## thermal ALD of TiSi2 on Si-terminated C54-TiSi2(111) from TiCpCl3, then SiCl4, then H2, doses: 10 Pa for 2 s then 100 Pa for 10 s then 100 Pa for 10 s, with 5 s purges
a mean-field microkinetic model on rev-vdW-DF2 (worse than guessing on published processes) results
remark: this model missed its lab check; the model has no sink for the precursor's carbon, so any that stays limits growth; saturation is unsure, as dense layers rebuild the surface; no growth of TiSi2, with solid TiCl3 favoured; that may be false, as this functional puts deposition too far uphill; not yet steady
net Si growth per cycle (100 °C): -0.018 atoms/nm²
net Ti growth per cycle (100 °C): -0.0081 atoms/nm²

## thermal-mode ALD of TaSi2, step 1 Ta(CH3)3Cl2, step 2 SiH2Cl2, on the Si-terminated TaSi2(10-12) growth surface, doses: 10 Pa for 2 s then 100 Pa for 10 s, with 5 s purges
a mean-field microkinetic model on r2SCAN+rVV10//rev-vdW-DF2 (worse than guessing on published processes) results
remark: this model missed its lab check; the model has no sink for the precursor's carbon, so any that stays limits growth; some by-products' volatility is assumed; saturation is unsure, as dense layers rebuild the surface; no growth of TaSi2; that may be false, as this functional puts deposition too far uphill
net Si growth per cycle (100 °C): 0.00 atoms/nm²
net Ta growth per cycle (100 °C): 0.00 atoms/nm²
net Si growth per cycle (200 °C): 0.00 atoms/nm²
net Ta growth per cycle (200 °C): 0.00 atoms/nm²
net Si growth per cycle (300 °C): 0.00 atoms/nm²
net Ta growth per cycle (300 °C): 0.00 atoms/nm²